Ca3V2O8 [C2/m], (201) surface | RPBE (remark: relaxed again to an a axis 6% longer than its try's) | DFT-RPBE adsorption energy E_ads of H: 0.56 eV